Simulation summary

According to DFT-r2SCAN, Pb2TiSnO6 (space group I4mm, No. 107) (under biaxial strain of +1.6% in the (001) plane) has a strain energy of 5.185 meV/atom and a direction-averaged in-plane stress σ_ip (positive for tension) of 4.191 GPa. At the DFT-PBEsol level, YSc4InN6 (space group Cm, No. 8) (under biaxial strain of -1% in the (100) plane) shows a strain energy of 3.164 meV/atom and a direction-averaged in-plane stress σ_ip (positive for tension) of -4.159 GPa. At the PET-OMAD-S (machine-learned potential) level, Cd5ZnTe6 (space group P3m1, No. 156) (under biaxial strain of +1.5% in the (11-20) plane) shows a strain energy of 3.135 meV/atom and a direction-averaged in-plane stress σ_ip (positive for tension) of 1.000 GPa. At the DFT-PBEsol level, TiNbCo4 (space group F-43m) (+2.4% biaxial strain in the (111) plane) (remark: doubtful) shows a strain energy of 17.83 meV/atom. According to DFT-PBE, Na2ClBr (space group R-3m) (+2% biaxial strain in the (10-10) plane, other dimensions held) has a strain energy of 2.171 meV/atom and a direction-averaged in-plane stress σ_ip (positive for tension) of 0.932 GPa. At the DFT-PBEsol level, NaCuSe (space group P4/nmm, No. 129) (uniaxially strained by -1% along [110]) shows a strain energy of 0.288 meV/atom and a uniaxial stress (+ tensile, − compressive) of -0.448 GPa. At the PET-OMat-S (machine-learned potential) level, LaBi2O4Cl (space group P4/mmm, No. 123) (+0.75% [110]/[001] shear strain) shows a strain energy of 0.018 meV/atom and a shear stress component of 0.032 GPa. According to DFT-PBE, cubic SrTiO3 (biaxially strained by +1.5% in the (001) plane, cell otherwise fixed) has a strain energy of 6.274 meV/atom and a direction-averaged in-plane stress σ_ip (positive for tension) of 5.620 GPa. According to GFN1-xTB (tight binding), In4NPAs2 (space group Pm, No. 6) (uniaxially strained by +2.4% along [010]) has a strain energy of 2.588 meV/atom and a uniaxial stress (+ tensile, − compressive) of 1.372 GPa. At the GFN1-xTB (tight binding) level, Ga2AlAs3 (space group Imm2, No. 44) (biaxially strained by +2% in the (001) plane, cell otherwise fixed) shows a strain energy of 6.833 meV/atom and a direction-averaged in-plane stress σ_ip (positive for tension) of 2.258 GPa. According to MACE-MPA-0 (machine-learned potential), CsCl-type NiMn (uniaxially strained by -4.5% along [111]) has a strain energy of 27.20 meV/atom and a uniaxial stress (+ tensile, − compressive) of -16.24 GPa. According to EAM (force field), Co5PdNi (space group Cm, No. 8) (under biaxial strain of +1% in the (001) plane) has a strain energy of 1.092 meV/atom and a direction-averaged in-plane stress σ_ip (positive for tension) of 1.465 GPa. According to SevenNet-0 (machine-learned potential), TiO2(B) (under biaxial strain of -1% in the (001) plane) has a strain energy of 2.329 meV/atom and a direction-averaged in-plane stress σ_ip (positive for tension) of -3.104 GPa. According to DFT-r2SCAN, Li6O2ClBr (space group P4/mmm, No. 123) (under biaxial strain of +1% in the (001) plane) has a strain energy of 0.786 meV/atom and a direction-averaged in-plane stress σ_ip (positive for tension) of 1.041 GPa. At the GFN1-xTB (tight binding) level, Ru3IrO8 (space group C2/m, No. 12) (under biaxial strain of +0.75% in the (001) plane) shows a strain energy of 0.869 meV/atom and a direction-averaged in-plane stress σ_ip (positive for tension) of 1.742 GPa. According to PET-MAD-S 1.6 (machine-learned potential), NaCl-type HfC (+2% strain along the [001] axis, no transverse cell relaxation) has a strain energy of 7.234 meV/atom and a uniaxial stress (+ tensile, − compressive) of 8.903 GPa. According to PET-OMAD-S (machine-learned potential), an atomically thin sheet of Ga3TeS2 (uniaxially strained in-plane by +3%, normal to a shortest lattice vector, remaining dimensions unchanged) has a strain energy of 5.691 meV/atom and a 2D uniaxial stress σ (positive in tension) of 1.919 N/m. According to SevenNet-l3i5 (machine-learned potential), RuCo5 (space group P-3m1, No. 164) (biaxially strained by -3.6% in the (0001) plane, cell otherwise fixed) has a strain energy of 43.46 meV/atom and a direction-averaged in-plane stress σ_ip (positive for tension) of -16.49 GPa. At the SevenNet-0+D3(BJ) (machine-learned potential) level, ferruccite (NaBF4) (space group Cmcm, No. 63) (biaxially strained by +1% in the (100) plane, cell otherwise fixed) shows a strain energy of 0.548 meV/atom and a direction-averaged in-plane stress σ_ip (positive for tension) of 0.713 GPa. According to DFT (LDA), alpha-PbO (space group P4/nmm, No. 129) (under biaxial strain of -0.5% in the (001) plane) has a strain energy of 0.411 meV/atom and a direction-averaged in-plane stress σ_ip (positive for tension) of -0.662 GPa. According to DFT-PBE, Na2Bi2S3Se (space group Imm2, No. 44) (uniaxially strained by -1.6% along [001]) has a strain energy of 1.315 meV/atom and a uniaxial stress (+ tensile, − compressive) of -1.009 GPa. According to rev-vdW-DF2, PBr3 (space group P6_3, No. 173) (under biaxial strain of -1% in the (0001) plane) has a strain energy of 0.475 meV/atom and a direction-averaged in-plane stress σ_ip (positive for tension) of -0.144 GPa. According to DFT-r2SCAN, Al2NP (space group R3m) (-0.5% uniaxial strain along [1-100]) has a strain energy of 0.213 meV/atom and a uniaxial stress (+ tensile, − compressive) of -0.863 GPa. According to PET-OMAD-S (machine-learned potential), Pb2NbZrO6 (space group Fm-3m, No. 225) (uniaxially strained by +1% along [110]) has a strain energy of 0.490 meV/atom and a uniaxial stress (+ tensile, − compressive) of 1.125 GPa.